First-principles data

- KPO$_{2}$NH(10$\bar{1}$1) slab (R$\bar{3}$), terminated by O (out of O$_{2}$N), with H, PNH, ON (out of O$_{2}$N) and O beneath: DFT-r2SCAN surface energy 0.4 J/m²
- Sn$_{5}$Te$_{6}$(01$\bar{1}$2) slab (R$\bar{3}$m), terminated by a half-occupied layer of Sn, with Sn, Te, Te, Te, Sn, Sn and Te beneath: r2SCAN+rVV10 surface energy 0.4 J/m²
- Be$_{2}$BO$_{3}$F(10$\bar{1}$4) slab (R$\bar{3}$c), O-terminated, with Be beneath: DFT-r2SCAN surface energy 0.8 J/m²
- Pt$_{2}$PdCoO$_{6}$(021) slab (Cmmm), terminated by 2 O, with O beneath: r2SCAN+U surface energy 1.4 J/m²
- CdZn4Se4S (Imm2), (100) surface, ending in CdZn4Se4S over CdZn4Se4S: DFT-r2SCAN surface energy 0.4 J/m²
- AuAgTa(101) slab (P4/nmm), terminated by a half-occupied layer of Au, with TaAg beneath: DFT-r2SCAN surface energy 1.7 J/m²
- Mg$_{2}$Sr Laves phase(10$\bar{1}$1) slab, terminated by a half-occupied layer of Mg, with Mg and Sr beneath: DFT-r2SCAN surface energy 0.7 J/m²
- α-MnTe(10$\bar{1}$0) slab, Te-terminated, with 2 Mn beneath: r2SCAN+rVV10 surface energy 0.6 J/m²
- InBiO$_{3}$(110) slab (C2/c), terminated by a half-occupied layer of In, with O beneath: DFT-r2SCAN surface energy 1.1 J/m²
- NaVSi2O6 (C2/c), (11-1) surface, ending in NaO over Si: r2SCAN+U surface energy 1.2 J/m²
- ZnSiO$_{3}$ ilmenite(0001) slab, Zn-terminated, with 3 O beneath: DFT-r2SCAN surface energy 0.7 J/m²
- NiAs-type IrSb(0001) slab, terminated by a half-occupied layer of Sb, with Ir beneath: DFT-r2SCAN surface energy 1.7 J/m²